RPBE gives F on Ti's site in TiSi2 (Cmcm) (remark: not checked against measurements; a host atom left its site as it relaxed) a formation energy relative to that of F's most stable site (extreme Ti-rich limit, where a native defect costs no energy) of 2.56 eV, a formation energy relative to that of F's most stable site (extreme Si-rich limit, where a native defect costs no energy) of 0.00 eV and a formation energy relative to that of F's most stable site (chemical potentials midway between their two extremes) of 0.92 eV.